Al8BC5 (R-3m, #166) was studied in r2SCAN meta-GGA, where its cell volume per atom equals 11.8 Å^3/atom.

Within r²SCAN+U, BaAcCrO4 (I4mm, #107) is found to have a magnitude of the spin contribution to the chromium magnetic moment in the presence of SOC of 2.39 μB.

Cs3CePm3S8 (R-3m, #166) was studied in r²SCAN+rVV10, where its NN Ce–S separation equals 2.74 Å, its NN Pm–S separation equals 2.82 Å and its NN Cs–S separation equals 3.50 Å.

LiPbClF2 (Cmcm) was studied in r²SCAN shifted to the HSE06 gap, where its zero-frequency electronic refractive index equals 1.83, its clamped-ion dielectric permittivity ε(∞) equals 3.34, its n(589 nm) equals 1.87, its long-wavelength refractive-index anisotropy equals 0.080, its double refraction for 589 nm light equals 0.092 and its νd equals 29.